Crystal; Space group; Case; Method; Result
vanadium(II) oxide; Pmmn; -; r²SCAN; lowest magnon propagation speed 23 km s⁻¹
Cr2SeSCl2; Pmm2; -; r2SCAN+rVV10 shifted to the HSE06 gap; refractive index n (λ = 589 nm) 2.63
Ni2IrSe4; Imma; -; r2SCAN+SOC; "magnetocrystalline anisotropy constant 0.035 MJ/m³; magnetocrystalline anisotropy (MCA) 0.014 meV per magnetic atom"
Na2Zn(PO4)(OH); P21/c; at 300 K; r²SCAN; "κL 1.6 W/m-K; isotopically pure lattice thermal conductivity 1.6 W/m-K; lattice thermal conductivity at a grain size of 100 nm 1.4 W/m-K; lattice heat diffusivity 0.67 mm²/s; anharmonic phonon line width in % of frequency (heat-capacity-weighted average) 4.4"